Formula, System, Method, Remark, Result
the aqueous oxidation of the Ga-P bond of GaCl2(H2O)-PH2 (a cluster model of GaP) by H2O2, "3 further explicit waters, etchant at 1 mol/L, multistep oxidation", LC-ωPBE-D3(BJ)/SMD//B3LYP-D4, "this method missed its lab check; B3LYP-D4 and ωB97M-V disagree, so the saddle may be misplaced; the metal has fewer neighbors than in many solids, so may react far more easily than its film; the metal may hold too few waters; ωB97M-V's barriers on metals are below measured ones", "free energy of activation ΔG_act (25 °C, max. rise from reactants or any prior minimum) 123.9 kJ mol⁻¹; common logarithm of the transition-state theory (TST) rate per bond per second in 1 molar etchant at 25 °C -8.9"
aqueous oxidation of the Si-C bond of SiF3-CH3 (a cluster model of a low-k organosilicate) by peracetic acid, "pathway other than the lowest located, oxidation via two or more elementary steps, 3 additional waters treated explicitly, 1 molar etchant", PBE0-D3(BJ)/SMD//B3LYP-D4, this method missed its lab check, "free energy of activation ΔG_act (25 °C, max. rise from reactants or any prior minimum) 114.5 kJ mol⁻¹"
Ge-H bond cleavage in GeH(SiH₃)₂-H (SiGe cluster model) by aqueous HF, "3 extra explicit H2O, [etchant] = 1 M, direct route, no adduct", ωB97M-V/C-PCM//B3LYP-D4, this method missed its lab check; ωB97M-V's barriers for Ge and SiGe are far above those from measured etch rates, "free energy of activation ΔG_act (25 °C, max. rise from reactants or any prior minimum) 155.6 kJ mol⁻¹; common logarithm of the transition-state theory (TST) rate per bond per second in 1 molar etchant at 25 °C -14.5"
aqueous-phase scission of the indium–oxygen bond in In(OH)F(H₂O)-OIn(OH)₂(H₂O) (a molecular model for In₂O₃) by HF, "3 additional explicit water molecules, 1 M etchant, pathway in which the metal first binds the incoming group", LC-ωPBE-D3(BJ)/SMD//B3LYP-D4, "this method missed its lab check; the metal has fewer neighbors than in many solids, so may react far more easily than its film; the metal may hold too few waters; ωB97M-V's barriers on metals are below measured ones; forms with a further bridge, which can be much lower, were left out", "free energy of activation ΔG_act (25 °C, max. rise from reactants or any prior minimum) 41.8 kJ mol⁻¹; common logarithm of the transition-state theory (TST) rate per bond per second in 1 molar etchant at 25 °C 5.5"
aqueous-phase oxidation of SiF₃-SnH₃ (a cluster representing SiGeSn) at the Si-Sn bond by the HO₂⁻ ion, "explicit solvation by 3 extra waters, 1 molar etchant, oxidation in more than one elementary step", ωB97M-V/C-PCM//B3LYP-D4, "this method missed its lab check; B3LYP-D4 and ωB97M-V disagree, so the saddle may be misplaced", "overall free-energy barrier ΔG‡ (25 °C, largest climb from the reactants or any earlier minimum, even an off-pathway one) 49.6 kJ mol⁻¹; common logarithm of the transition-state theory (TST) rate per bond per second in 1 molar etchant at 25 °C 4.1"
aqueous cleavage of the Si-H bond of Si-H on the dimer of a nine-atom cage cut from Si(100) and capped with H (a cluster model of silicon) by F⁻, "3 added explicit waters, c(etchant) = 1 mol/L, along the associative path", ωB97M-V/C-PCM//B3LYP-D4, "this method missed its lab check; B3LYP-D4 and ωB97M-V disagree, so the saddle may be misplaced; a lower path may exist", "free energy of activation ΔG_act (25 °C, max. rise from reactants or any prior minimum) 141.9 kJ mol⁻¹; common logarithm of the transition-state theory (TST) rate per bond per second in 1 molar etchant at 25 °C -12.1"
aqueous-phase scission of the germanium–oxygen bond in Ge(OH)F₂-OGe(OH)₃ (a molecular model for GeO₂) by HCl, "1 M pre-complexed etchant, +3 explicit H2O, associative route, alternative to the lowest route found", ωB97M-V/C-PCM//B3LYP-D4, this method missed its lab check, "free energy of activation ΔG_act (25 °C, max. rise from reactants or any prior minimum) 23.5 kJ mol⁻¹"
the aqueous cleavage of the Si-N bond of Si(OH)3-NHSiH3 (a cluster model of silicon nitride) by F⁻, "no further explicit waters, etchant at 1 mol/L, associative path", r²SCAN-D4/SMD//B3LYP-D4, "this method missed its lab check; with so few waters the separated reactants lie too high, so the etchant seems too reactive; ωB97M-V's Si-N barriers are far below those from measured etch rates", "free energy of activation ΔG_act (25 °C, max. rise from reactants or any prior minimum) 71.0 kJ mol⁻¹; common logarithm of the transition-state theory (TST) rate per bond per second in 1 molar etchant at 25 °C 0.4"
"Sn-O bond breaking (Sn-oxo resist model cluster: Sn(OH)₃-OSn(OH)₂CH₃, reagent: HCl, solvent: water)", "microsolvated by 3 additional H2O, c(preassociated etchant) = 1 mol/L, entering ligand first adds to the metal center", r²SCAN-D4/SMD//B3LYP-D4, "this method missed its lab check; the metal has fewer neighbors than in many solids, so may react far more easily than its film; the metal may hold too few waters; ωB97M-V's barriers on metals are below measured ones; forms with a further bridge, which can be much lower, were left out", "free energy of activation ΔG_act (25 °C, max. rise from reactants or any prior minimum) 30.8 kJ mol⁻¹; log10 of the Eyring rate constant per bond (s⁻¹) at 25 °C and 1 M preassociated etchant 7.4"
OH⁻-induced B–F cleavage of the [B(OH)₂F-F]⁻ anion in water, "3 additional explicit water molecules, 1 M etchant, dissociative pathway", ωB97M-V/SMD//B3LYP-D4, this method missed its lab check; continuum solvation is poor at so high a charge, "free energy of activation ΔG_act (25 °C, max. rise from reactants or any prior minimum) 77.0 kJ mol⁻¹; common logarithm of the transition-state theory (TST) rate per bond per second in 1 molar etchant at 25 °C -0.7; base-10 logarithm of the second-order rate constant per bond in L/(mol·s) from the Eyring equation at 25 °C and infinite dilution -0.7"
the aqueous cleavage of the Si-N bond of Si(OH)3-NH2 (a cluster model of silicon nitride) by F⁻, "4 further explicit waters, etchant at 1 mol/L, associative path", PBE0-D3(BJ)/SMD//B3LYP-D4, this method missed its lab check; ωB97M-V's Si-N barriers are far below those from measured etch rates, "free energy of activation ΔG_act (25 °C, max. rise from reactants or any prior minimum) 43.6 kJ mol⁻¹; common logarithm of the transition-state theory (TST) rate per bond per second in 1 molar etchant at 25 °C 5.2"
the aqueous oxidation of the Si-Si bond of SiH3-SiH3 (a cluster model of silicon) by H2O2 with NH3, "3 further explicit waters, etchant at 1 mol/L, its parts already together, an alternative to the lowest path found, multistep oxidation", ωB97M-V/SMD//B3LYP-D4, this method missed its lab check, "free energy of activation ΔG_act (25 °C, max. rise from reactants or any prior minimum) 89.7 kJ mol⁻¹"
the aqueous cleavage of the Si-Si bond of Si(SiH3)F2-SiH3 (a cluster model of silicon) by H2F3⁻, "3 further explicit waters, etchant at 1 mol/L, an alternative to the lowest path found, associative path", r²SCAN-D4/SMD//B3LYP-D4, "this method missed its lab check; rough, as a constrained structure stands in for a saddle", "free energy of activation ΔG_act (25 °C, max. rise from reactants or any prior minimum) 65.2 kJ mol⁻¹"
aqueous cleavage of the Si-N bond of SiF3-N(SiH3)2 (a cluster model of silicon nitride) by NH2OH (by its O), "explicit solvation by 3 further H2O, 1 mol dm⁻³ etchant, associative mechanism as an alternative to the lowest route found", LC-ωPBE-D3(BJ)/SMD//B3LYP-D4, this method missed its lab check; ωB97M-V's Si-N barriers are far below those from measured etch rates, "free energy of activation ΔG_act (25 °C, max. rise from reactants or any prior minimum) 58.4 kJ mol⁻¹"
Si–N bond cleavage in the silicon nitride cluster model Si(NH₂)₂(OH)-NHSiH₃ by HF with HCl in aqueous solution, "1 M pre-complexed etchant, +3 explicit H2O, associative route", LC-ωPBE-D3(BJ)/SMD//B3LYP-D4, "this method missed its lab check; probably overstates the barrier, as another protonated group would leave first; ωB97M-V's Si-N barriers are far below those from measured etch rates", "free energy of activation ΔG_act (25 °C, max. rise from reactants or any prior minimum) 40.0 kJ mol⁻¹; log10 of the Eyring rate constant per bond (s⁻¹) at 25 °C and 1 M preassociated etchant 5.8"
water attack on cluster-modeled Nb₂O₅ (NbO(OH)₂-ONbO(OH)₂) with Nb-O bond rupture in aqueous solution, "model with 3 extra explicit waters, bond hydrolysis in pure water", ωB97M-V/SMD//B3LYP-D4, "this method missed its lab check; the metal has fewer neighbors than in many solids, so may react far more easily than its film; the metal may hold too few waters; ωB97M-V's barriers on metals are below measured ones; forms with a further bridge, which can be much lower, were left out", "free energy of activation ΔG_act (25 °C, max. rise from reactants or any prior minimum) 52.9 kJ mol⁻¹; log10 k (Eyring, per bond, k in s⁻¹, 25 °C, pure water) 3.5"
"Si nitride Si-N bond cleavage by HF + H₃O⁺ (Si(NH₂)F₂-NH₂ cluster, water as solvent)", "1 M pre-complexed etchant, +3 explicit H2O, associative route, alternative to the lowest route found", ωB97M-V/C-PCM//B3LYP-D4, "this method missed its lab check; rough, as a constrained structure stands in for a saddle; ωB97M-V's Si-N barriers are far below those from measured etch rates", "free energy of activation ΔG_act (25 °C, max. rise from reactants or any prior minimum) 84.7 kJ mol⁻¹"
aqueous cleavage of the Si-Si bond of Si(OSiH3)(SiH3)(OH)-SiH3 (a cluster model of silicon with oxygen) by HF2⁻, "3 added explicit waters, c(etchant) = 1 mol/L, along the associative path", PBE0-D3(BJ)/SMD//B3LYP-D4, this method missed its lab check, "free energy of activation ΔG_act (25 °C, max. rise from reactants or any prior minimum) 55.8 kJ mol⁻¹; common logarithm of the transition-state theory (TST) rate per bond per second in 1 molar etchant at 25 °C 3.0"
aqueous cleavage of the Si-O bond of SiF3-OB(OH)3⁻ (a cluster model of borosilicate glass) by acid hydrolysis with H3O⁺, "3 added explicit waters, c(etchant) = 1 mol/L, along the associative path", LC-ωPBE-D3(BJ)/SMD//B3LYP-D4, this method missed its lab check, "free energy of activation ΔG_act (25 °C, max. rise from reactants or any prior minimum) 23.9 kJ mol⁻¹; common logarithm of the transition-state theory (TST) rate per bond per second in 1 molar etchant at 25 °C 8.6"
Si–N bond cleavage in the silicon nitride cluster model Si(OH)₃-N(SiH₃)₂ by HF with H₃PO₄ in aqueous solution, "1 M pre-complexed etchant, +3 explicit H2O, associative route, alternative to the lowest route found", r²SCAN-D4/SMD//B3LYP-D4, this method missed its lab check; ωB97M-V's Si-N barriers are far below those from measured etch rates, "free energy of activation ΔG_act (25 °C, max. rise from reactants or any prior minimum) 58.8 kJ mol⁻¹"
Y–O bond rupture upon HF₂⁻ attack on the Y-silicate model compound Y(OH)₂(H₂O)-OSi(OH)₃ in aqueous media, "3 additional explicit water molecules, 1 M etchant, pathway in which the metal first binds the incoming group", ωB97M-V/C-PCM//B3LYP-D4, "this method missed its lab check; the metal has fewer neighbors than in many solids, so may react far more easily than its film; the metal may hold too few waters; ωB97M-V's barriers on metals are below measured ones; forms with a further bridge, which can be much lower, were left out", "free energy of activation ΔG_act (25 °C, max. rise from reactants or any prior minimum) 62.6 kJ mol⁻¹; common logarithm of the transition-state theory (TST) rate per bond per second in 1 molar etchant at 25 °C 1.8"
reaction in water of the HF₂⁻ anion with the silicon nitride model compound Si(NHSiH₃)₂(NH₂)-NH₂ to break the Si–N bond, "3 added explicit waters, c(etchant) = 1 mol/L, along the associative path", ωB97M-V/C-PCM//B3LYP-D4, this method missed its lab check; ωB97M-V's Si-N barriers are far below those from measured etch rates, "free energy of activation ΔG_act (25 °C, max. rise from reactants or any prior minimum) 52.3 kJ mol⁻¹; common logarithm of the transition-state theory (TST) rate per bond per second in 1 molar etchant at 25 °C 3.6"
the aqueous cleavage of the Ge-H bond of GeH(SiH3)(OH)-H (a cluster model of SiGe) by HF, "3 further explicit waters, etchant at 1 mol/L, associative path", LC-ωPBE-D3(BJ)/SMD//B3LYP-D4, this method missed its lab check; ωB97M-V's barriers for Ge and SiGe are far above those from measured etch rates, "free energy of activation ΔG_act (25 °C, max. rise from reactants or any prior minimum) 130.8 kJ mol⁻¹; common logarithm of the transition-state theory (TST) rate per bond per second in 1 molar etchant at 25 °C -10.1"
the aqueous oxidation of the Si-Si bond of SiH(SiH3)(OH)-SiH3 (a cluster model of silicon) by HO2⁻, "3 further explicit waters, etchant at 1 mol/L, multistep oxidation", ωB97M-V/SMD//B3LYP-D4, this method missed its lab check, "free energy of activation ΔG_act (25 °C, max. rise from reactants or any prior minimum) 28.8 kJ mol⁻¹; common logarithm of the transition-state theory (TST) rate per bond per second in 1 molar etchant at 25 °C 7.7"
cleavage of the Si–F bond in Si(SiH₃)₃–F (a cluster model of halogen-etched silicon) by H₃PO₄ in aqueous solution, "3 added explicit waters, c(etchant) = 1 mol/L, along the associative path", PBE0-D3(BJ)/SMD//B3LYP-D4, this method missed its lab check, "free energy of activation ΔG_act (25 °C, max. rise from reactants or any prior minimum) 65.6 kJ mol⁻¹; common logarithm of the transition-state theory (TST) rate per bond per second in 1 molar etchant at 25 °C 1.3"
the aqueous cleavage of the Si-H bond of Si(GeH3)(OH)2-H (a cluster model of SiGe) by water, "3 further explicit waters, in pure water, associative path", ωB97M-V/SMD//B3LYP-D4, this method missed its lab check, "free energy of activation ΔG_act (25 °C, max. rise from reactants or any prior minimum) 100.7 kJ mol⁻¹; log10 k (Eyring, per bond, k in s⁻¹, 25 °C, pure water) -4.8"
reaction of the Cl⁻ anion with Ge(OH)₃–OGe(OH)₃ (model compound for GeO₂) that cleaves the Ge–O linkage in water, "3 added explicit waters, c(etchant) = 1 mol/L, along the associative path", ωB97M-V/C-PCM//B3LYP-D4, this method missed its lab check, "free energy of activation ΔG_act (25 °C, max. rise from reactants or any prior minimum) 73.6 kJ mol⁻¹; common logarithm of the transition-state theory (TST) rate per bond per second in 1 molar etchant at 25 °C -0.1"
the aqueous cleavage of the Ga-Sb bond of Ga(OH)2(H2O)-SbH2 (a cluster model of GaSb) by HBr, "3 further explicit waters, etchant at 1 mol/L, its parts already together, direct path with no adduct", r²SCAN-D4/SMD//B3LYP-D4, "this method missed its lab check; a lower path may exist; the metal has fewer neighbors than in many solids, so may react far more easily than its film; the metal may hold too few waters; ωB97M-V's barriers on metals are below measured ones", "free energy of activation ΔG_act (25 °C, max. rise from reactants or any prior minimum) 75.5 kJ mol⁻¹; log10 of the Eyring rate constant per bond (s⁻¹) at 25 °C and 1 M preassociated etchant -0.4"
Ti–N bond scission in Ti(OH)₃-NH₂ (oxidized Ti nitride surface cluster) by aqueous HF in the presence of H₃O⁺, "microsolvated by 3 additional H2O, c(preassociated etchant) = 1 mol/L, entering ligand first adds to the metal center", PBE0-D3(BJ)/SMD//B3LYP-D4, "this method missed its lab check; the metal has fewer neighbors than in many solids, so may react far more easily than its film; the metal may hold too few waters; ωB97M-V's barriers on metals are below measured ones", "free energy of activation ΔG_act (25 °C, max. rise from reactants or any prior minimum) 39.9 kJ mol⁻¹; log10 of the Eyring rate constant per bond (s⁻¹) at 25 °C and 1 M preassociated etchant 5.8"
Si–H bond cleavage in the silicon cluster model SiH(SiH₃)₂-H by OH⁻ in aqueous solution, "4 added explicit waters, c(etchant) = 1 mol/L, along the associative path", DLPNO-CCSD(T)/CBS//B3LYP-D4 plus ωB97M-V/SMD solvation, this method missed its lab check, "free energy of activation ΔG_act (25 °C, max. rise from reactants or any prior minimum) 80.6 kJ mol⁻¹; common logarithm of the transition-state theory (TST) rate per bond per second in 1 molar etchant at 25 °C -1.3"
the aqueous cleavage of the Si-Si bond of Si(AsH2)(SiH3)(OH)-SiH3 (a cluster model of silicon with arsenic) by F⁻, "3 further explicit waters, etchant at 1 mol/L, associative path", ωB97M-V/C-PCM//B3LYP-D4, this method missed its lab check, "free energy of activation ΔG_act (25 °C, max. rise from reactants or any prior minimum) 57.8 kJ mol⁻¹; common logarithm of the transition-state theory (TST) rate per bond per second in 1 molar etchant at 25 °C 2.7"
the aqueous cleavage of the Si-N bond of Si(OH)3-N(SiH3)2 (a cluster model of silicon nitride) by water (helped by ethylenediamine), "3 further explicit waters, etchant at 1 mol/L, associative path", LC-ωPBE-D3(BJ)/SMD//B3LYP-D4, this method missed its lab check; ωB97M-V's Si-N barriers are far below those from measured etch rates, "free energy of activation ΔG_act (25 °C, max. rise from reactants or any prior minimum) 59.5 kJ mol⁻¹; common logarithm of the transition-state theory (TST) rate per bond per second in 1 molar etchant at 25 °C 2.4"